{"compound": "AlPS₃Se", "space_group": "P1", "method": "MS-PBEl", "E_f [eV atom⁻¹]": -0.54}